First-principles data

Formula & Space group & Case & Method & Remark & E(3+/0) - E_VBM [eV] & E(0/2-) - E_VBM [eV] \\
\hline
B-Nb2O5 & C2/c & Au on Nb's site & G0W0 from r2SCAN + r2SCAN relaxation energies & spin-orbit coupling matters here, and is left out; less sure for a partly filled d or f shell; the host's gap is unsure; not converged with the cell's size; not checked against measurements & 0.93 & 2.00 \\